First-principles data

formula & symmetry & functional & ER of the wire-grid polarizer (WGP) at 193 nm [dB] & wire grid polarizer transmission (193 nm) [%] \\
\hline
triclinic ZnV13O18 & P1, No. 1 & Meep, on r2SCAN+U with the gap of HSE06 & 19.1 & 36 \\
hexagonal ScPtIn & P-62m, No. 189 & Meep, on r2SCAN & 15.6 & 28 \\
CuHg2Se3 & Cc & Meep, on r2SCAN & 28.7 & 28 \\
rhombohedral As4Te3 & R-3m, No. 166 & Meep, on r2SCAN+rVV10 & 9.7 & 23 \\
triclinic ZnBiAs & P1, No. 1 & Meep, on r2SCAN & 10.6 & 27 \\
hexagonal MgAuGa & P-62m, No. 189 & Meep, on r2SCAN & 7.9 & 23 \\
perovskite GdTiO3 & - & Meep, on r2SCAN+rVV10 with the gap of HSE06 & 8.8 & 46 \\
tetragonal Cd6In & P4/mmm, No. 123 & Meep, on r2SCAN & -4.4 & 19 \\
hexagonal SrScSi4N7 & P63mc, No. 186 & Meep, on r2SCAN with the gap of HSE06 & 18.9 & 37 \\
tetragonal CaMg8Cu4 & I4/mmm, No. 139 & Meep, on r2SCAN & 0.7 & 20 \\
cubic V3Mn4Al & Im-3m, No. 229 & Meep, on r2SCAN+rVV10 & 12.8 & 27 \\
rhombohedral Sb2Te3 & R-3m, No. 166 & Meep, on r2SCAN+D4 with the gap of HSE06 & 10.0 & 23 \\